Calculated properties

## Al<sub>3</sub>Au<sub>2</sub>IrZrHf<sub>2</sub> (Amm2, no. 38), Na<sub>Zr</sub>, 1/4 substitution
DFT-r2SCAN results
lattice constant a: 4.119 Å
lattice constant b: 11.62 Å
lattice constant c: 6.740 Å
mean distance from the doped site to its 11 nearest neighbours: 3.044 Å
change in volume per atom: 0.276 %

## IrLa<sub>2</sub> (P-3m1, no. 164)
MGGAC results
calculated band gap: 0.00 eV

## Mg3In2Ge3N8 (P-4), Al substituting for Ge (site 2 of 2), 1 in 6
DSH results
remark: doubtful: the run may have ended in a false, metastable or unconverged electronic or spin state
calculated widest gap near the Fermi level: 1.959 eV
calculated gap between filled and empty levels: 0.000 eV
largest spin moment on one atom: 0.207 μB

## AgAu<sub>2</sub> (Pnma, no. 62)
DFT-PBEsol results
density of states within about 0.4 eV of the Fermi level: 0.273 states/eV per atom

## rock-salt ZrC (Fm-3m), Na substituting for Zr, 1 in 16
SCAN+rVV10 results
remark: doubtful: it includes the strain energy of another functional's geometry
substitution energy: 7.15 eV

## Al<sub>2</sub>Pt<sub>3</sub>Nb (101) surface (P4/mmm, no. 123), 10.9-Å-thick slab
DFT-HSE06 results
work function: 4.50 eV

## Ru<sub>4</sub>MnV<sub>5</sub> (101) surface (P4/mmm, no. 123), 11.5-Å-thick slab
WC results
density of states within about 0.2 eV of the Fermi level: 0.899 states/eV per atom

## CmPd<sub>3</sub> (Pm-3m, no. 221)
OFR2 results
remark: not the ground state
density of states within about 0.2 eV of the Fermi level: 0.439 states/eV per atom
mean Fermi velocity: 4.728 10⁵ m/s
spin polarisation near the Fermi level: 3.27 %
largest spin moment on one atom: 6.689 μB

## Au<sub>2</sub>Ag<sub>6</sub>Li<sub>3</sub> (C2/m, no. 12)
DFT-r2SCAN results
density of states within about 0.4 eV of the Fermi level: 0.256 states/eV per atom
energy of mixing from Li3Au8 and Li3Ag8 in the C2/m structure: -29.66 meV/atom

## BiIn<sub>2</sub>Ni<sub>6</sub>Sb (P-6m2, no. 187), neutral C<sub>i</sub>, 30-atom supercell, referenced to the pure elements
DFT-HSE06 results
remark: doubtful: it includes the strain energy of another functional's geometry
formation energy: 0.91 eV

## AgBaF<sub>5</sub> (001) surface (P-1, no. 2), 7.6-Å-thick slab
DFT-r2SCAN results
surface energy: 0.22 J/m²

## ordered Rb<sub>0.5</sub>Li<sub>0.5</sub>Cl (100) surface (P4/nmm, no. 129), 7.1-Å-thick slab
WC results
electron affinity: 1.57 eV